{"formula": "Si(110), with one H on each top Si atom, then modified (H replaced by F: 2.4 per nm²)", "case": "recoil ejection of SiF from the surface, kick along the outward normal to the group SiF as a whole, which has 3 Si-Si bonds to the surface and whose Si lies 1.31 Å below the highest atom, 1.25 nm² cell at 0 K", "xc": "r2SCAN molecular dynamics", "remark": "this method missed its lab check on differences between elements' cohesive energies; a weaker kick sends it skimming sideways, and might free it in the end; the threshold for a recoil of one of its atoms alone could be quite different", "threshold recoil energy [eV]": 9.60, "ratio of the threshold recoil energy Tth to the fixed-atom removal energy E_rem": 1.45}
{"formula": "(110) surface of molybdenum, initially bare, with 3.6 chlorine atoms added per square nanometer", "case": "recoil ejection of MoCl from the surface, kick along the outward normal to the group MoCl as a whole with ligands that it shared with its neighbours, which has 10 Mo-Mo and 2 Cl-Mo bonds to the surface and whose Mo lies 1.92 Å below the highest atom, 0.84 nm² cell at 0 K", "xc": "r2SCAN molecular dynamics", "remark": "this method missed its lab check on differences between elements' cohesive energies; the threshold for a recoil of one of its atoms alone could be quite different", "threshold recoil energy [eV]": 9.12, "ratio of the threshold recoil energy Tth to the fixed-atom removal energy E_rem": 1.07}
{"formula": "fluorinated anatase TiO2(001), with 4.7 terminal F per nm²", "case": "recoil ejection of F from the surface, 1.28 nm² slab at 0 K, outermost F launched along the outward normal, 1 bond to substrate Ti", "xc": "r2SCAN molecular dynamics", "remark": "not checked against measurements", "threshold recoil energy [eV]": 6.98, "ratio of the threshold recoil energy Tth to the fixed-atom removal energy E_rem": 1.21}
{"formula": "hydroxylated monoclinic HfO2(001), with 7.6 bridging OH per nm²", "case": "recoil ejection of O from the surface, kick along the outward normal to the O atom, which has 3 O-Hf bonds to the surface and lies 2.22 Å below the highest atom, 1.06 nm² cell at 0 K", "xc": "r2SCAN molecular dynamics", "remark": "not checked against measurements", "threshold recoil energy [eV]": 12.5, "ratio of the threshold recoil energy Tth to the fixed-atom removal energy E_rem": 1.26}